Computed values

crystal, symmetry, functional, remark, total magnetic moment per atom [μB per atom]
Cu16MnB15S32, P-4, r2SCANh, the magnetic order is undecided, 0.06